| compound | space group | functional | remark | mixing enthalpy with respect to I4/mmm ScNbBi and I4/mmm ScNbAs [meV per atom] |
|---|---|---|---|---|
| orthorhombic As3 Bi1 Nb4 Sc4 | Amm2 | r2SCAN-L | doubtful: it includes the strain energy of another functional's geometry | 41.24 |
| orthorhombic As1 Bi3 Nb4 Sc4 | Amm2 | r2SCAN-L | doubtful: it includes the strain energy of another functional's geometry | 38.62 |